With r2SCAN, we obtain for NaLaZr2O6 (R3, #146) (-1.5% strain applied along the [1-100] axis) a calculated Eg^dir of 4.557 eV.